H2O on bare La2O3(0001) in its hexagonal polymorph, molecular adsorbate, areal density 0.83 nm⁻² by r2SCAN+rVV10 -> shortest O(adsorbate)-La(surface) bond length 2.66 Å, shortest H(adsorbate)-La(surface) bond length 2.62 Å, minimum H···O distance of the O–H···O hydrogen bonds donated by the adsorbate 1.70 Å, largest Δd(O-H) on adsorption 0.039 Å